Calculated properties

amorphous Al$_{2}$O$_{3}$ surface bearing 7.2 OH groups per nm², 3-hexyne adsorbed, 1.11 nm² supercell
functional: transition-state theory on r2SCAN+rVV10
remark: not checked against measurements; includes a surface proton's move; one patch of a glass that a learned potential made; the slab has a lower form
Arrhenius activation energy of molecular desorption at 250 °C: 0.72 eV
base-10 logarithm of the Arrhenius A factor for non-dissociative desorption in s⁻¹ at 250 °C: 16.9
log10[k$_{des}$,mol (s⁻¹)] at 150 °C: 8.3
log10[k$_{des}$,mol (s⁻¹)] at 250 °C: 10.0
log10[k$_{des}$,mol (s⁻¹)] at 350 °C: 11.1
log10[k$_{des}$,mol (s⁻¹)] at 450 °C: 11.8

Co (0001), bare, reaction [C4H9S]* + Ru(EtCp)2 → EtCp* + [C4H9S]Ru(EtCp) (Ru(EtCp)2 = bis(ethylcyclopentadienyl)ruthenium) at a full inhibitor layer of butanethiol (bound by BuSH → C4H9S* + ½ H2; 6.1 per nm²), 1.47 nm² surface unit cell, gas-phase pressure of 10 Pa
functional: transition-state theory on rev-vdW-DF2//r2SCAN+rVV10
remark: not checked against measurements; a structure isn't fully relaxed; a surface atom is drawn up, over an unknown barrier; an inhibitor lifts off the surface, over an unknown barrier; from a constrained structure, not a true saddle; the final products' energy is unknown; with estimated vibrations
log10 of the net turnover frequency in s⁻¹ at 150 °C, neglecting competing reactions: -79.7
log10 of the net turnover frequency in s⁻¹ at 250 °C, neglecting competing reactions: -64.7
log10 of the net turnover frequency in s⁻¹ at 350 °C, neglecting competing reactions: -54.5

aqueous [MoO(HO2)(O2)2(H2O)]⁻, roughly pentagonal bipyramidal, singlet, ligand bound by 5 O, protonated at O; ligand, in any protonation state: peroxide
functional: B3LYP-D4/C-PCM with 12 explicit outer waters
average distance between Mo and the ligand's coordinating O: 1.964 Å
mean distance from molybdenum to its oxo oxygen atoms: 1.695 Å
average Mo–OH₂ bond length: 2.415 Å
number of H-bonds donated to outer-shell waters: 3
no. of H-bonds accepted from outer H₂O: 8

polar o-phase (Pca21) Hf$_{0.5}$Zr$_{0.5}$O$_{2}$ (100) film with 6 layers of metal ions and vacuum on both sides, polar c axis, alternating Hf and Zr planes, under -3% biaxial strain, clean surfaces
functional: r2SCAN+rVV10
remark: not checked against measurements
polar displacement ratio u$_{mid}$/u$_{bulk}$ (mid-film component along u$_{bulk}$): 87 %
size of the in-plane polar shift between the cation and anion sublattices in the middle of the film: 0.296 Å
mid-film polar displacement δ$_{z}$ (cations relative to anions, z toward the positive face): 0.005 Å

AlN(0001) with 0.75 ML OH and 0.25 ML H$_{2}$O together capping every top Al atom, Cl atom (in Cl3Hf; bonded to Hf; accepting an H bond from O; one of 3 alike) of reacted HfCl4 (split into Cl3Hf (on O) and Cl (with no bond to the surface)), adsorbate coverage of 1.00 per nm²
functional: PBEsol ΔSCF on r2SCAN+rVV10 geometries
remark: its lab check passed, but had no case like this; the slab has an unscreened polarization field; the surface is metastable, as it has a lower form; the slab's own field lowers the top's lines by roughly 0.55 eV against the substrate's; other products may be lower
Cl 2p3/2 XPS binding energy referred to the vacuum level of the surface before adsorption and calibrated to a single measured peak: 203.20 eV

α-cristobalite SiO2(101) with 4.9 single silanols per nm², surface O atom (bonded to Si, and to Si of the adsorbate; level with the adsorbate-free surface's top heavy atom) beside the adsorbed product of the step O-H* + SiH2I2 → O-SiH2I* + HI, coverage 0.61 per nm²
functional: r2SCAN+rVV10
remark: the product may have lower forms
O-Si bond distance: 1.61 Å
bond length between surface O and adsorbate Si: 1.61 Å

C$_{2}$H$_{6}$* dissociation to C$_{2}$H$_{5}$* + H* on the TiN(100) surface exposing both N and Ti
functional: harmonic transition-state theory on RPBE//rev-vdW-DF2
lg(k$_{rev}$/s⁻¹) at 300 °C, site-normalised, unit coverages: 7.7
common logarithm of the reaction probability per molecule striking the surface from the gas at 300 °C: -18.7

an isolated pair of neutral F and Cd atoms, lowest electronic state found, head-on collision, by centre-of-mass energy
functional: scalar-relativistic CCSD(T)
remark: not checked against measurements
distance of closest approach at 1 eV: 1.560 Å
distance of closest approach at 3 eV: 1.491 Å
distance of closest approach at 10 eV: 1.349 Å
distance of closest approach at 30 eV: 1.164 Å
distance of closest approach at 100 eV: 0.914 Å
distance of closest approach at 300 eV: 0.687 Å